DFT results

## Sc2S in P4/nmm
r2SCAN results
volume: 20.6 Å³ per atom